Calculated properties

β-ZrF4 (100) facet, reaction Zr* + 4 F* + 2 Si(CH3)3(OCH3)(g) → Zr vacancy + ZrF2(OCH3)2(g) + 2 SiF(CH3)3(g) at a top Zr atom (originally bonded to 6 F), 1.54 nm² cell | rev-vdW-DF2//r2SCAN+rVV10 (remark: r2SCAN+rVV10 missed its lab check on which materials etch) | ΔE_overall per atom removed 2.33 eV
chlorinated (-111) facet of m-HfO2 carrying 9.2 Cl per square nanometre, reaction Hf* + 4 Cl* + 4 HNMe2(g) → Hf vacancy + Hf(NMe2)4(g) + 4 HCl(g) at a top Hf atom (originally bonded to 4 O and 3 Cl), 1.31 nm² cell | r2SCAN+rVV10 (remark: this method missed its lab check on which materials etch; includes the strain of a crowded layer; may include a rearrangement of the surface) | ΔE_overall per atom removed 5.53 eV
bulk solid phase of GaF3 [R-3c], etch reaction GaF3(s) + Hhfac(g) → GaF2(hfac)(g) + HF(g) | r2SCAN+rVV10 | ΔE_overall per atom removed 2.07 eV
amorphous-phase Al2O3, θ(F) = 7.2 nm⁻², reaction Al* + 3 F* + HNMe2(g) → Al vacancy + AlF2(NMe2)(g) + HF(g) at a top Al atom (originally bonded to 2 O and 2 F), 1.11 nm² cell | RPBE//r2SCAN+rVV10 (remark: r2SCAN+rVV10 missed its lab check on which materials etch; one patch of a glass that a learned potential made; the surface is metastable, as it has a lower form) | ΔE_overall per atom removed 2.67 eV